When YOI (P4/nmm) is calculated with HSE06, the calculated Eg is 4.5 eV.
When K2GeF6 (P-3m1) is calculated with r2SCAN, the calculated Eg is 7.3 eV.
We ran G0W0 with spin-orbit coupling on TlLuSe2 (R-3m) and found that its calculated Eg is 1.7 eV.
We ran r2SCAN+rVV10 on Cs2KYI6 (Fm-3m) and found that its calculated Eg is 3.7 eV.
We ran HSE06 on Cd3BeTe4 (P-43m) and found that its calculated Eg is 2.1 eV.
We ran DD-r2SCANH with spin-orbit coupling on RbCu2TaSe4 (Ama2) and found that its calculated Eg is 3.0 eV.